We ran r2SCAN ΔSCF on r2SCAN+rVV10 geometries on an F atom (bonded to Mo; F-Mo 1.84 Å) of intact adsorbed MoF6 on (111) face of TiN with a full O adlayer, one-third H-capped, occupying the positions of the missing next N layer (θ = 1.08 nm⁻²) (remark: not checked against measurements; an idealized termination; may be in another magnetic state; a bond of the surface opens) and found that its core-level F 1s binding-energy shift (relative to F bonded to Mo in gaseous MoF6, after adding the adsorbate-free surface's work function) is -5.71 eV, its initial-state part of the F 1s shift (relative to F bonded to Mo in gaseous MoF6, after adding the adsorbate-free surface's work function) is -2.15 eV and its final-state (screening) part of the F 1s shift (relative to F bonded to Mo in gaseous MoF6, after adding the adsorbate-free surface's work function) is -3.56 eV.
We ran r2SCAN-D4//ωB97X-D3(BJ) on dissociative electron attachment to gas-phase HfO(OH) forming OH⁻ and HfO (remark: not checked against measurements) and found that its thermochemical threshold energy at 0 K is 3.53 eV.